Q: What does PBEsol give for a Zn_Cd center in BaCdS2 (space group Pnma) (substitution level 1/8)?
A: The cell parameter a is 7.180 Å, the lattice constant b is 4.133 Å, the unit-cell edge length c is 13.83 Å, the mean distance between the dopant and its 5 nearest neighbours is 2.656 Å and the per-atom volume change ΔV/V0 is -0.116 %.

Task: estimate the r²SCAN result for a C_B center in Sc2FeIr5B2 (space group P4/mbm) (substitution level 1/8).
Answer: cell parameter a 9.334 Å, unit-cell edge length c 3.046 Å, mean distance between the dopant and its 6 nearest neighbours 2.184 Å and per-atom volume change ΔV/V0 -0.116 %

Q: What does PBEsol give for a Ga_Al center in Pd2CuAl4 (space group P4/mmm) (substitution level 1/16)?
A: The electronic density of states near the Fermi level (within about 0.4 eV) is 0.300 states/eV per atom.

Q: What does PET-OMat-S (machine-learned potential) give for CrIr5 (space group P4/mmm)?
A: The heat of formation is -0.1 eV/atom.

Task: estimate the r²SCAN result for the (110) face of Fe4Al3Si (space group P4/mmm) (4.0 Å thick film) (remark: doubtful).
Answer: spin polarization around the Fermi energy -51.80 %

Task: estimate the LDA result for a Sn_Ge center (5-fold site) in URh2Ge2 (space group Cmme) (substitution level 1/12) (remark: not the ground state).
Answer: electronic density of states near the Fermi level (within about 0.4 eV) 1.772 states/eV per atom, spin polarization around the Fermi energy 61.29 %, M_tot per cell 10.77 μ_B and maximum site-projected spin moment 1.867 μ_B

Task: estimate the PBEsol+DMFT result for a Va_Ni^{0} center (site 2 of 3) in La4Ni3Sb8 (space group P-4m2) (cell size N_atoms = 30).
Answer: long-time d-shell moment in the paramagnet (maximum over sites) 0.093 μ_B and largest unscreened (instantaneous) d-shell local moment 0.970 μ_B

Q: What does HSE06 give for the (100) face of silver gallium telluride (space group P21/c) (7.6 Å thick film)?
A: The E_vac − E_VBM is 5.4 eV.

Q: What does PBEsol give for a (10-10) film of Mg3RhCu2In3 (about 13 Å thick (on the ordered crystal's own axes), with Cd for the outermost In)?
A: The computed band-gap energy is 0.0 eV.

Q: What does HSE06 give for La4RhGa3 (space group Pmm2)?
A: The electronic density of states near the Fermi level (within about 0.4 eV) is 0.738 states/eV per atom.

Q: What does r²SCAN give for a Cd_Ga center (6-fold site) in Ga2GeO5 (space group Pnnm) (substitution level 1/8)?
A: The computed highest occupied to lowest unoccupied eigenvalue gap is 0.000 eV.

Q: What does MS-B86bl give for a neutral Sb-on-Ti antisite in Sc2Ti2BiSb (space group I4mm) (30-atom cell, from the pure elements) (remark: doubtful: it includes the strain energy of another functional's geometry)?
A: The formation enthalpy is 0.6 eV.